1. chalcopyrite BeGeAs2: derived from AMSET without the carriers' screening of phonons (r²SCAN's bands fitted to HSE06's, with spin-orbit coupling), and from the phonons' Boltzmann equation (r²SCAN+rVV10) maximum n-type thermoelectric figure of merit at 900 K (κL scaled from 300 K) 0.282